DFT results

crystal & space group & theory & result \\
\hline
Ca2NiRh & R3m & r²SCAN+rVV10 & magnetic moment per atom 0.1 Bohr magnetons per atom \\
ScCoRh2B & P4/mmm, no. 123 & r2SCAN & saturation magnetization 0.18 T; spin polarization ratio at the Fermi level -87 % \\